DFT results

Q: What does DFT-PBEsol give for ZnRhV (space group P4/nmm, no. 129) (-2% biaxial strain in the (001) plane) (remark: without LO-TO splitting)?
A: The highest Γ-point phonon frequency is 350 cm-1.

Q: What does r²SCAN+D3(BJ) give for TaMo$_2$VS$_8$ (space group Pmm2, no. 25) (+1.5% shear strain between [010] and [100])?
A: The lowest zone-center optical phonon frequency (negative if imaginary) is 27.16 cm-1.

Task: estimate the rVV10 result for Al4TeSeS2Br4 (space group No. 1).
Answer: incompressibility 17 GPa

Task: estimate the DFT-PBEsol result for ZrSc$_2$N$_3$ (space group P$\bar{3}$m1, no. 164).
Answer: ρ$_{0λ}$ along c 26.02 10⁻¹⁶ Ω m², Poisson's ratio (Hill) 0.198, speed of sound (longitudinal, polycrystalline) 9.221 km/s, aggregate shear-wave velocity V$_S$ 5.657 km/s and θ$_D$ from elastic constants 827.2 K

Task: estimate the GFN1-xTB (tight binding) result for delta′-dititanium nitride (+1% biaxial strain in the (001) plane).
Answer: E(ε) − E(0) 1.490 meV atom⁻¹ and half-trace of the in-plane stress tensor (compression negative) 1.914 GPa

Task: estimate the DFT-HSE06 result for AgCaYF6 (space group P3).
Answer: formation energy from the elements -3.53 eV per atom

Q: What does DFT-HSE06 give for NaBC (space group P$\bar{6}$m2, no. 187)?
A: The formation energy from the elements is -0.05 eV per atom.

Task: estimate the DFT-PBEsol result for AlRuSr$_2$O$_6$ (space group Fm$\bar{3}$m, no. 225) (+1.5% biaxial strain in the (001) plane, other dimensions held) (remark: not the ground state; without LO-TO splitting).
Answer: highest Γ-point phonon frequency 773 cm-1

Q: What does mBEEF give for Sn$_4$AsI$_5$ (space group C2/m, no. 12) (remark: doubtful: it includes the strain energy of another functional's geometry)?
A: The formation energy from the elements is -0.40 eV per atom.

Task: estimate the r²SCAN+D3(BJ) result for PSCl (space group P3m1, no. 156).
Answer: formation energy from the elements -0.23 eV per atom

Q: What does MACE-MPA-0 (machine-learned potential) give for Hg$_2$NiRh (space group P4/mmm, no. 123) (remark: doubtful: it relaxed to a cell whose proportions differ from the given one's by over 8%)?
A: The Voigt–Reuss–Hill shear modulus is 29.50 GPa, the VRH-averaged elastic modulus E is 82.02 GPa, the C11 is 189.9 GPa, the C12 is 68.63 GPa, the C13 is 122.1 GPa and the C33 is 124.3 GPa.

Task: estimate the r²SCAN+SOC result for YZrP2 (space group R-3m).
Answer: electronic density of states near the Fermi level (within about 0.2 eV) 0.374 states/eV per atom and mean Fermi velocity ⟨v$_F$⟩ 6.503 10⁵ m/s

Q: What does LDA (VWN) give for Fe$_4$Mo (space group Fmmm, no. 69)?
A: The theoretical electronic band gap is 0.00 eV.

Q: What does DFT-HSE06 give for Cd$_3$MgTe$_4$ (space group P$\bar{4}$3m, no. 215)?
A: The theoretical electronic band gap is 1.93 eV.

Q: What does PET-OMat-S (machine-learned potential) give for CoCu2In2 (space group P3m1) (remark: without LO-TO splitting)?
A: The highest Γ-point phonon frequency is 209 cm-1.

Q: What does PET-MAD-S 1.6 (machine-learned potential) give for InHgPdBa (space group R3m, no. 160)?
A: The formation energy from the elements is -0.52 eV per atom.